Calculated properties

## ordered Mg0.5Cd0.5S in R3m, No. 160, (11-20) facet, film 4.1 angstroms in thickness
HSE06 results
computed E_gap: 3.71 eV

## HfRhPdSn in F-43m, No. 216, (110) facet, film 4.6 angstroms in thickness
LDA results
computed E_gap: 0.00 eV

## Cr3CN in Cmcm, No. 63
LDA results
computed E_gap: 0.00 eV

## PtNiO2 in R-3m, No. 166, (11-20) facet, film 5.7 angstroms in thickness
HSE06 results
remark: not the ground state
computed E_gap: 0.00 eV

## SrAuP in P-6m2, No. 187, (11-20) facet, film 4.3 angstroms in thickness
r2SCAN+SOC results
computed E_gap: 0.72 eV

## NbGeTe4 in Cmc21, No. 36
HSE12s results
computed E_gap: 0.00 eV

## Au2Ag8In in C2/m, No. 12, (001) facet, film 12.5 angstroms in thickness
HISS results
computed E_gap: 0.00 eV

## HfZr2Cr2N5 in C2/m, No. 12, (010) facet, film 8.9 angstroms in thickness
HSE06 results
computed E_gap: 0.00 eV

## ScIn2AlN4 in R3m, No. 160, (11-20) facet, film 7.9 angstroms in thickness
vdW-DF3-opt2 results
computed E_gap: 0.00 eV

## Gd2B3C2 in Cmmm, No. 65, (100) facet, film 8.5 angstroms in thickness
r2SCAN results
computed E_gap: 0.00 eV

## Cr4AlGeC2 in P-6m2, No. 187, (11-20) facet, film 5.7 angstroms in thickness
HSE06 results
computed E_gap: 0.00 eV

## Ti2NbCN2 in I4mm, No. 107, (110) facet, film 6.4 angstroms in thickness
HSE06 results
computed E_gap: 0.00 eV